DFT results

cubic CdO2 (Pa-3, no. 205) by r²SCAN for the defects, against the other code's G0W0 band edges => p-type Fermi-level pinning energy relative to the G₀W₀ valence band maximum -0.32 eV, n-type dopability limit E_C − E_F (E_C from one-shot GW) 1.17 eV
Y3Ga5O12 (Ia-3d, no. 230) by r²SCAN for the defects, against the other code's G0W0 band edges => p-type Fermi-level pinning energy relative to the G₀W₀ valence band maximum 1.61 eV, n-type dopability limit E_C − E_F (E_C from one-shot GW) 0.15 eV